Computed values

MACE-MPA-0 (machine-learned potential) gives YPd2Sb in Fm-3m an isotropic shear modulus μ (Hill approximation) of 9.54 GPa, an isotropic Young's modulus in the Voigt–Reuss–Hill (VRH) scheme of 27.71 GPa, a C11 of 96.82 GPa, a C12 of 95.52 GPa, a C44 of 28.76 GPa and a Poisson's ratio (Voigt–Reuss–Hill average) of 0.452. MACE-MPA-0 (machine-learned potential) gives Nb₄Ge₂BC in P312, no. 149 an isotropic shear modulus μ (Hill approximation) of 92.56 GPa, an isotropic Young's modulus in the Voigt–Reuss–Hill (VRH) scheme of 238.6 GPa, a C11 of 277.1 GPa, a C12 of 104.0 GPa, a C13 of 163.1 GPa and a C33 of 301.6 GPa. PET-OMat-S (machine-learned potential) predicts that Mn₄Pd₅ in I4/mmm, no. 139 (remark: not the ground state) has an isotropic shear modulus μ (Hill approximation) of 46.01 GPa, an isotropic Young's modulus in the Voigt–Reuss–Hill (VRH) scheme of 121.7 GPa, a C11 of 164.3 GPa, a C12 of 74.26 GPa, a C13 of 101.7 GPa and a C33 of 146.5 GPa. SevenNet-l3i5+D3(BJ) (machine-learned potential) gives Na5FCl4 in I4/mmm an isotropic shear modulus μ (Hill approximation) of 12.38 GPa, an isotropic Young's modulus in the Voigt–Reuss–Hill (VRH) scheme of 32.11 GPa, a C11 of 38.84 GPa, a C12 of 24.31 GPa, a C13 of 10.55 GPa and a C33 of 70.64 GPa. DFT-PBEsol gives NaSrCoH₆ in F-43m, no. 216 an isotropic shear modulus μ (Hill approximation) of 26.36 GPa, an isotropic Young's modulus in the Voigt–Reuss–Hill (VRH) scheme of 65.41 GPa, a C11 of 79.39 GPa, a C12 of 23.40 GPa and a C44 of 25.32 GPa. PET-OMAD-S (machine-learned potential) predicts that ordered Sn₀.₁₂₅Si₀.₈₇₅ in P-4m2, no. 115 has an isotropic shear modulus μ (Hill approximation) of 39.70 GPa, an isotropic Young's modulus in the Voigt–Reuss–Hill (VRH) scheme of 102.0 GPa, a C11 of 140.6 GPa, a C12 of 38.22 GPa, a C13 of 59.08 GPa and a C33 of 116.7 GPa. MACE-MPA-0 (machine-learned potential) gives Sr₂ZnPBi in P2₁/m, no. 11 an isotropic shear modulus μ (Hill approximation) of 15.58 GPa, an isotropic Young's modulus in the Voigt–Reuss–Hill (VRH) scheme of 39.98 GPa, a Poisson's ratio (Voigt–Reuss–Hill average) of 0.283, a polycrystalline P-wave velocity of 3.196 km/s, a transverse elastic wave velocity in the polycrystal of 1.759 km/s and a θ_D from elastic constants of 184.4 K. SevenNet-0 (machine-learned potential) predicts that NaSc₂SbO₆ in R3, no. 146 has an isotropic shear modulus μ (Hill approximation) of 54.78 GPa, an isotropic Young's modulus in the Voigt–Reuss–Hill (VRH) scheme of 142.6 GPa, a C11 of 212.6 GPa, a C12 of 101.1 GPa, a C13 of 69.26 GPa and a C33 of 181.7 GPa. SevenNet-0 (machine-learned potential) predicts that InCuO in P2₁/m, no. 11 (remark: doubtful: it relaxed to a cell whose proportions differ from the given one's by over 8%) has an isotropic shear modulus μ (Hill approximation) of 5.92 GPa, an isotropic Young's modulus in the Voigt–Reuss–Hill (VRH) scheme of 17.00 GPa, a Poisson's ratio (Voigt–Reuss–Hill average) of 0.435, a polycrystalline P-wave velocity of 2.837 km/s, a transverse elastic wave velocity in the polycrystal of 0.959 km/s and a θ_D from elastic constants of 127.0 K. MACE-MPA-0 (machine-learned potential) predicts that HgScAu in P-62m, no. 189 has an isotropic shear modulus μ (Hill approximation) of 21.11 GPa, an isotropic Young's modulus in the Voigt–Reuss–Hill (VRH) scheme of 58.01 GPa, a C11 of 125.4 GPa, a C12 of 84.06 GPa, a C13 of 62.59 GPa and a C33 of 72.55 GPa. PET-MAD-S 1.6 (machine-learned potential) gives TiCuGa₂ in Cmcm, no. 63 an isotropic shear modulus μ (Hill approximation) of 47.28 GPa, an isotropic Young's modulus in the Voigt–Reuss–Hill (VRH) scheme of 125.5 GPa, a Poisson's ratio (Voigt–Reuss–Hill average) of 0.328, a polycrystalline P-wave velocity of 5.109 km/s, a transverse elastic wave velocity in the polycrystal of 2.587 km/s and a θ_D from elastic constants of 352.1 K. PET-MAD-S 1.6 (machine-learned potential) gives K₅AgO₂Se in P4/mmm, no. 123 an isotropic shear modulus μ (Hill approximation) of 7.65 GPa, an isotropic Young's modulus in the Voigt–Reuss–Hill (VRH) scheme of 20.94 GPa, a C11 of 47.02 GPa, a C12 of 10.92 GPa, a C13 of 16.79 GPa and a C33 of 60.73 GPa. MACE-MPA-0 (machine-learned potential) gives YRu₂GeP in I4mm, no. 107 an isotropic shear modulus μ (Hill approximation) of 64.34 GPa, an isotropic Young's modulus in the Voigt–Reuss–Hill (VRH) scheme of 167.6 GPa, a C11 of 242.1 GPa, a C12 of 90.11 GPa, a C13 of 102.4 GPa and a C33 of 203.3 GPa. PET-OMat-S+D3(BJ) (machine-learned potential) predicts that HfPt₂S₂Se₄ in Cm, no. 8 has an isotropic shear modulus μ (Hill approximation) of 18.19 GPa, an isotropic Young's modulus in the Voigt–Reuss–Hill (VRH) scheme of 46.96 GPa and a Poisson's ratio (Voigt–Reuss–Hill average) of 0.291. PET-OMAD-S (machine-learned potential) gives BaAgAl₆ in P4/mmm, no. 123 an isotropic shear modulus μ (Hill approximation) of 31.91 GPa, an isotropic Young's modulus in the Voigt–Reuss–Hill (VRH) scheme of 81.33 GPa, a C11 of 100.4 GPa, a C12 of 23.26 GPa, a C13 of 49.13 GPa and a C33 of 102.0 GPa. CHGNet 0.3.0 (machine-learned potential) predicts that Sr₂HfFeO₆ in Fm-3m, no. 225 has an isotropic shear modulus μ (Hill approximation) of 47.51 GPa, an isotropic Young's modulus in the Voigt–Reuss–Hill (VRH) scheme of 125.9 GPa, a C11 of 172.0 GPa, a C12 of 93.39 GPa, a C44 of 53.94 GPa and a Poisson's ratio (Voigt–Reuss–Hill average) of 0.325. PET-OMat-S+D3(BJ) (machine-learned potential) gives CsNa2VSe4 in I-42m an isotropic shear modulus μ (Hill approximation) of 8.59 GPa, an isotropic Young's modulus in the Voigt–Reuss–Hill (VRH) scheme of 22.77 GPa, a C11 of 41.40 GPa, a C12 of 21.37 GPa, a C13 of 11.17 GPa and a C33 of 30.36 GPa. rigid-ion Morse (force field) predicts that Sr₄Sn₃O₁₀ in I4/mmm, no. 139 has an isotropic shear modulus μ (Hill approximation) of 73.29 GPa, an isotropic Young's modulus in the Voigt–Reuss–Hill (VRH) scheme of 185.6 GPa, a C11 of 255.0 GPa, a C12 of 73.07 GPa, a C13 of 75.58 GPa and a C33 of 234.9 GPa. PET-OMAD-S+D3(BJ) (machine-learned potential) predicts that Y₅Sc₃Sb₆As₂ in R-3m, no. 166 has an isotropic shear modulus μ (Hill approximation) of 41.29 GPa, an isotropic Young's modulus in the Voigt–Reuss–Hill (VRH) scheme of 103.8 GPa, a C11 of 123.8 GPa, a C12 of 34.90 GPa, a C13 of 55.22 GPa and a C33 of 104.0 GPa. EAM (force field) predicts that Fe₇Ni in Cmmm, no. 65 has an isotropic shear modulus μ (Hill approximation) of 62.44 GPa, an isotropic Young's modulus in the Voigt–Reuss–Hill (VRH) scheme of 168.2 GPa, a Poisson's ratio (Voigt–Reuss–Hill average) of 0.347, a polycrystalline P-wave velocity of 5.746 km/s, a transverse elastic wave velocity in the polycrystal of 2.780 km/s and a θ_D from elastic constants of 411.5 K. DFT-r2SCAN predicts that SrLi₂Ag in Cmcm, no. 63 has an isotropic shear modulus μ (Hill approximation) of 10.78 GPa, an isotropic Young's modulus in the Voigt–Reuss–Hill (VRH) scheme of 27.63 GPa, a Poisson's ratio (Voigt–Reuss–Hill average) of 0.282, a polycrystalline P-wave velocity of 3.285 km/s, a transverse elastic wave velocity in the polycrystal of 1.810 km/s and a θ_D from elastic constants of 201.6 K. DFT-HSE06 gives ordered ScRh₂Sn₀.₅Ge₀.₅ in P4/nmm, no. 129 an isotropic shear modulus μ (Hill approximation) of 84.89 GPa, an isotropic Young's modulus in the Voigt–Reuss–Hill (VRH) scheme of 220.3 GPa, a C11 of 273.3 GPa, a C12 of 130.7 GPa, a C13 of 143.3 GPa and a C33 of 253.9 GPa. PET-OMat-S (machine-learned potential) gives Nb₅Cr₃ in P4/mmm, no. 123 an isotropic shear modulus μ (Hill approximation) of 33.56 GPa, an isotropic Young's modulus in the Voigt–Reuss–Hill (VRH) scheme of 95.09 GPa, a C11 of 305.8 GPa, a C12 of 137.5 GPa, a C13 of 132.6 GPa and a C33 of 295.7 GPa. PET-OMat-S (machine-learned potential) gives Ca₄Ir₂NiPtN₄ in Fmmm, no. 69 an isotropic shear modulus μ (Hill approximation) of 52.98 GPa, an isotropic Young's modulus in the Voigt–Reuss–Hill (VRH) scheme of 136.8 GPa, a Poisson's ratio (Voigt–Reuss–Hill average) of 0.291, a polycrystalline P-wave velocity of 5.007 km/s, a transverse elastic wave velocity in the polycrystal of 2.718 km/s and a θ_D from elastic constants of 354.7 K.